First-principles data

The Hg_In defect in trigonal Ga₂InN₃ (space group P3m1) (1-in-4 replacement) was studied in PBEsol, where its energy of substitution equals 3.1 eV. Within SevenNet-0 (machine-learned potential), Ta substituting for V in VCoNiSi3 (space group R3m) (1 in 4) is found to have an energy of substitution of -0.2 eV. Within PBE, the Se_S defect in tetragonal ZrSiS (space group P4/nmm) (1-in-8 replacement) (remark: doubtful: it includes the strain energy of another functional's geometry) is found to have an energy of substitution of 0.5 eV. The Ga_Sn defect (site 1 of 2) in triclinic Sn₂Si₃C₂Ge₃ (space group P1) (1-in-6 replacement) was studied in r2SCAN, where its energy of substitution equals -0.7 eV. The Ag_Li defect in beta-LiAl (space group Fd3̄m) (1-in-16 replacement) was studied in r²SCAN+D4, where its energy of substitution equals 0.5 eV. The Pb_Sb defect in rhombohedral SbI₃ (space group R3̄) (1-in-8 replacement) was studied in LDA (remark: doubtful: it includes the strain energy of another functional's geometry), where its energy of substitution equals 0.1 eV. Within MACE-MPA-0+D3(BJ) (machine-learned potential), the Sc_Mo defect in 2H-MoS₂ (space group P6₃/mmc) (1-in-8 replacement) is found to have an energy of substitution of -0.2 eV. The Zn_In defect (next to 3 As and 1 Sb) in monoclinic In₂Ga₂As₃Sb (space group Pm) (1-in-8 replacement) was studied in PBE (remark: doubtful), where its energy of substitution equals 0.2 eV. Within PBE+D3(BJ), the Sb_Te defect in trigonal Sn₂S₃Te (space group P3m1) (1-in-4 replacement) is found to have an energy of substitution of 0.1 eV. Within SevenNet-l3i5 (machine-learned potential), the Cr_W defect (next to 4 Mo and 4 W) in rhombohedral W₃Mo₄ (space group R3m) (1-in-12 replacement) is found to have an energy of substitution of 0.2 eV. Within PBE, the Si_P defect (next to 3 Al and 1 Ga) in hexagonal Ga₂AlP₃ (space group P6₃mc) (1-in-18 replacement) (remark: doubtful: it includes the strain energy of another functional's geometry) is found to have an energy of substitution of 2.4 eV. Bi substituting for Pb in rock-salt PbSe (space group Fm-3m) (1 in 16) was studied in PET-OMat-S (machine-learned potential), where its energy of substitution equals 0.7 eV. Ni substituting for Co in Co2ZrSi2 (space group I4/mmm) (1 in 10) was studied in PET-OMat-S (machine-learned potential), where its energy of substitution equals 0.1 eV. Within PET-MAD-S 1.6 (machine-learned potential), the In_Ti defect in TiN (1-in-16 replacement) is found to have an energy of substitution of 5.6 eV. Within PBEsol, the Sb_As defect in CuPt-ordered Ga₂PAs (space group R3m) (1-in-7 replacement) (remark: doubtful) is found to have an energy of substitution of 0.7 eV. Within r2SCAN, Ti substituting for Sc in ScIn3O6 (space group R3) (1 in 4) is found to have an energy of substitution of 2.0 eV. The Pb_Ga defect in tetragonal PtGa₂ (space group I4/mmm) (-0.8% biaxial strain in the (001) plane, 1/16 doping) was studied in MACE-MPA-0 (machine-learned potential), where its energy of substitution equals 1.2 eV. The N_O defect (site 3 of 4) in rhombohedral SrCaIr₃O₈ (space group R3m) (1-in-16 replacement) was studied in PBEsol, where its energy of substitution equals 2.9 eV. Within r2SCAN, the Pt_Co defect (next to 12 Co) in tetragonal FeCo₃ (space group P4/mmm) (1-in-24 replacement) is found to have an energy of substitution of 0.1 eV. The As_Te defect (site 4 of 5) in monoclinic W₂Mo₂Te₅SSe₂ (space group Cm) (1-in-10 replacement) was studied in r2SCAN (remark: doubtful: it includes the strain energy of another functional's geometry), where its energy of substitution equals 0.6 eV. Within LDA, the O_N defect (next to 3 Sc and 3 Y) in monoclinic Y₂Sc₃N₅ (space group C2/m) (1-in-15 replacement) (remark: doubtful: it includes the strain energy of another functional's geometry) is found to have an energy of substitution of -3.6 eV. The Mg_Al defect (site 3 of 5) in trigonal GaAl₅N₆ (space group P3m1) (1-in-20 replacement) was studied in MACE-MPA-0 (machine-learned potential), where its energy of substitution equals 1.8 eV. Bi substituting for Si in B20 CoSi (space group P213) (1 in 16) was studied in MS2 (remark: doubtful: it includes the strain energy of another functional's geometry), where its energy of substitution equals 4.1 eV. The In_Zn defect (site 4 of 4) in rhombohedral Zn₃S₂Se (space group R3) (1-in-12 replacement) was studied in LDA (remark: doubtful: it includes the strain energy of another functional's geometry), where its energy of substitution equals 1.6 eV. Within r2SCAN, the Zn_Ga defect in trigonal GaP (space group P3m1) (1-in-18 replacement) (remark: doubtful: it includes the strain energy of another functional's geometry) is found to have an energy of substitution of 0.9 eV. Within PBE, the Pb_Ga defect in rhombohedral In₃GaAs₄ (space group R3m) (1-in-4 replacement) is found to have an energy of substitution of 0.9 eV. Within PBE, the W_Hf defect (6-fold site) in rhombohedral Hf₂Zr₂N₃ (space group R3m) (1-in-8 replacement) is found to have an energy of substitution of 3.6 eV. Within LDA, vanadium on the silicon site (site 2 of 3) in 6H-SiC (1-in-24 replacement) (remark: doubtful: it includes the strain energy of another functional's geometry) is found to have an energy of substitution of 2.6 eV. Within PBEsol, Si substituting for Al (site 3 of 3) in GaAl3N4 (space group Pm) (1 in 12) is found to have an energy of substitution of 2.7 eV. In substituting for Si in Mo5B2Si (space group Fmmm) (1 in 4) was studied in PBE (remark: doubtful: it includes the strain energy of another functional's geometry), where its energy of substitution equals 3.4 eV. The Bi_Sn defect in orthorhombic Mg₂SnSe₃ (space group Immm) (1-in-5 replacement) was studied in PBEsol, where its energy of substitution equals 1.2 eV. Within PBEsol, the Ga_Pt defect in niggliite (PtSn) (1-in-16 replacement) is found to have an energy of substitution of 1.5 eV.